{"formula": "single W atom adsorbed on the H-passivated Si(100)-2×1 surface with one H per dimer atom", "xc": "r2SCAN+rVV10", "shortest distance to an H atom at the transition state of the lowest-barrier hop [Å]": 1.69, "elevation above the unadsorbed surface's outermost atom at the activated state of the easiest hop [Å]": -1.51, "net Bader charge at the saddle point of the lowest-energy hopping path [e]": 0.56, "absolute Hirshfeld spin moment of the adatom at the saddle point of the easiest hop [μB]": 1.16}